GGA-PBEsol gives tetragonal niobium tungsten oxide NbWO₅ [I4mm] (under 3 GPa) a density of states within about 0.2 eV of the Fermi level of 0.264 states/eV per atom.
GGA-PBEsol predicts that NaBiHf2O6 [R3] has an elastic constant C13 of 71.07 GPa, an elastic constant C33 of 176.3 GPa, an elastic constant C44 of 71.26 GPa, a Poisson's ratio (Hill average) of 0.262, a longitudinal speed of sound in a polycrystal of 5.019 km/s and a transverse speed of sound in a polycrystal of 2.852 km/s.
GGA-PBEsol predicts that rhombohedral Pt-Co-Ni compound PtCoNi₂ [R3m] has a net moment of 0.85 μB per atom.
GGA-PBEsol predicts that trigonal indium aluminum nitride InAlN₂ [P3m1] has an energy of formation of -0.66 eV per atom.
rSCAN gives cubic CsPbBr3 [Pm-3m] (+2.4% uniaxial strain along [110]) a calculated smallest direct gap of 2.094 eV.
GGA-PBEsol gives rhombohedral indium gallium antimonide InGa₄Sb₅ [R3m] a volume of 29.8 Å³ per atom.
SevenNet-0 (machine-learned potential) gives rhombohedral Hg₆PAs₃ [R-3m] (remark: doubtful: it relaxed to a cell whose proportions differ from the given one's by over 8%) a lowest optical phonon at the zone centre (negative if imaginary) of -108.7 cm⁻¹.
DFT-LDA predicts that orthorhombic Ru-Rh compound Ru₅Rh [Pmm2] has a density of states within about 0.4 eV of the Fermi level of 0.910 states/eV per atom.
DFT-LDA gives cubic CaFCl [F-43m] (using the PbFCl cell parameters) a lowest optical phonon at the zone centre (negative if imaginary) of -59.71 cm⁻¹, a mean electronic relative permittivity of 2.681, a long-wavelength refractive index (mean over directions) of 1.637 and a birefringence (extraordinary less ordinary index) of 0.000. Measurements on unstrained CaFCl (rorisite, P4/nmm) find a refractive index of 1.635 (at 589 nm, along c).
GGA-PBE predicts that tetragonal potassium lead tin bromide K₂PbSnBr₆ [P4/mmm] (under 2 GPa) has a lattice constant a of 5.757 Å, a lattice constant c of 11.51 Å, a density of 3.848 g/cm³, a mean distance to the nearest neighbour of 3.096 Å, a shortest distance from Sn to its first shell of neighbours of 2.840 Å and a longest distance from Sn to its first shell of neighbours of 2.878 Å.
GGA-PBEsol gives orthorhombic Ni-Cu compound NiCu [Pmmn] (ε_biax = +1.5% in the (001) plane, all other strains zero) a density of states within about 0.2 eV of the Fermi level of 0.994 states/eV per atom, a mean Fermi velocity of 2.305 10⁵ m/s, a spin polarisation near the Fermi level of -47.84 %, a largest spin moment on one atom of 0.324 μB, an energy relative to the unstrained cell of 5.851 meV/atom and a mean in-plane stress, positive in tension of 6.159 GPa.
DFT-LDA gives YPtZn [I4mm] (+2.25% shear strain between [001] and [100]) a density of states within about 0.2 eV of the Fermi level of 0.454 states/eV per atom and a mean Fermi velocity of 5.229 10⁵ m/s.
GGA-PBE gives an isolated sheet of BiSbS₃ an electron affinity of 5.28 eV.
GGA-PBE gives monoclinic Ni₂Pt₂GeSi₃ [Pm] (uniaxially strained by +0.8% along [010]) (remark: doubtful: the k-mesh, or the interpolation on it, may be too coarse) a density of states within about 0.2 eV of the Fermi level of 0.296 states/eV per atom.
PBE+D3(BJ) predicts that trigonal Ga₃AlN₂P₂ [P3m1] has an energy of formation of -0.38 eV per atom.
DFT-LDA predicts that hexagonal tungsten molybdenum selenide W₃MoSe₈ [P-6m2] has a calculated band gap of 0.86 eV.